Calculated properties

| compound | symmetry | method | remark | maximum zone-center phonon frequency (no LO-TO splitting) [cm^-1] |
|---|---|---|---|---|
| cubic SrPbO3 | Pm-3m | PBEsol | without LO-TO splitting | 624 |